Simulation summary

Cd7Se2Te5 (space group R3m, no. 160), mercury substitutional on cadmium (site 4 of 7), site fraction 1/21 by GGA-PBEsol → substitutional energy 0.66 eV
ThIn2PbTe4 (space group P2/m), I substituting for Te (next to 3 In, 2 Pb and 1 Th), 1 in 16 by TM (remark: doubtful: it includes the strain energy of another functional's geometry) → substitutional energy 0.05 eV
hexagonal delafossite ScCuO2, molybdenum substitutional on scandium, site fraction 1/8 by GGA-PBEsol → substitutional energy 5.84 eV
hexagonal perovskite Ba5Nb4O15, scandium substitutional on barium (site 3 of 3), site fraction 1/5 by AM05 (remark: doubtful: it includes the strain energy of another functional's geometry) → substitutional energy 0.19 eV
Cd6HgS4Se3 (space group R3m), Zn substituting for Cd (site 4 of 6), 1 in 18 by MACE-MPA-0 (machine-learned potential) → substitutional energy -0.24 eV
Zr2PtPdAl2 (space group P-6m2), Cu substituting for Pd, 1 in 6 by r²SCAN (remark: doubtful) → substitutional energy 1.08 eV
4Hc-TaSe2 (space group P63mc, no. 186), tin substitutional on tantalum (site 1 of 2), site fraction 1/12 by PET-OMat-S (machine-learned potential) (remark: doubtful: it includes the strain energy of another functional's geometry) → substitutional energy 3.07 eV
stannite Cu2CdSiTe4, hafnium substitutional on cadmium, site fraction 1/4 by r²SCAN → substitutional energy 1.06 eV
RuSn2 (space group I4/mcm, no. 140), magnesium substitutional on tin, site fraction 1/16 by PET-OMat-S (machine-learned potential) → substitutional energy 0.06 eV
BaIr2RhGa4 (space group R-3m, no. 166), nickel substitutional on iridium, site fraction 1/8 by r²SCAN → substitutional energy 0.48 eV
Ga2Al2P3Sb (space group Pm, no. 6), selenium substitutional on antimony, site fraction 1/4 by HSE (remark: doubtful: it includes the strain energy of another functional's geometry) → substitutional energy -0.09 eV
CaNi4Ga8 (space group C2/m, no. 12), germanium substitutional on gallium (site 3 of 4), site fraction 1/16 by N12 (remark: doubtful: it includes the strain energy of another functional's geometry) → substitutional energy 0.37 eV
Hg6SSe2Te3 (space group P1, no. 1), phosphorus substitutional on tellurium (site 1 of 3), site fraction 1/9 by r2SCAN+SOC (remark: doubtful: it includes the strain energy of another functional's geometry) → substitutional energy 0.88 eV
Ti4MoC5 (space group R-3m, no. 166), boron substitutional on carbon (site 1 of 3), site fraction 1/20 by BEEF-vdW (remark: doubtful: it includes the strain energy of another functional's geometry) → substitutional energy 1.08 eV
D024 TiPt3 (space group P63/mmc, no. 194), cadmium substitutional on platinum (site 1 of 2), site fraction 1/24 by HSE → substitutional energy 1.49 eV
GaS (space group R-3m, no. 166), ruthenium substitutional on sulfur, site fraction 1/14 by PET-OMat-S (machine-learned potential) (remark: doubtful: it includes the strain energy of another functional's geometry) → substitutional energy 4.51 eV